DFT results

KCNS (space group Pbcm), +3% uniaxial strain along [100] by PBEsol => longest N–X distance (X = first-shell neighbor) 1.193 angstrom, mean ε_trans -0.854 %
Cd2As2O7 (space group P-1) by PBEsol (remark: without LO-TO splitting) => ω_max(Γ) 905 1/cm
VNi (space group Pm-3m) by r2SCAN+rVV10 => density of states within about 0.2 eV of the Fermi energy 1.130 states/eV per atom, ⟨vF⟩ 3.174 10⁵ m/s, degree of spin polarisation around EF 11.15 %, largest on-site spin moment 1.617 Bohr magnetons
InPSTe2 (space group Imm2), at 2 GPa by PBEsol => calculated bandgap 0.00 eV
Ba2FePbO6 (space group Fm-3m), at 12 GPa by HSE12s (remark: not the ground state) => largest on-site spin moment 3.837 Bohr magnetons
Ta7Fe (space group Im-3m) by HSE12s => calculated bandgap 0.00 eV
KCu4As3 (space group P4/mmm) by HSE06 => calculated bandgap 0.00 eV
Ir3Rh (space group I4/mmm) by r2SCAN => volume 14.1 Å^3/atom